First-principles data

InCdCrF6 (P312) was studied in TASK, where its net magnetization equals 0.33 μ_B/atom.
Pt2RuFe (P4/mmm) was studied in optB88-vdW, where its net magnetization equals 0.89 μ_B/atom.
ZnMnSr2O2Se2 (Cm) was studied in DFT-PBEsol, where its net magnetization equals 0.00 μ_B/atom.
AgEuTeF (P4/nmm) (lattice fixed to that of EuAgSeF) was studied in hybrid DFT (HSE06), where its net magnetization equals 1.75 μ_B/atom.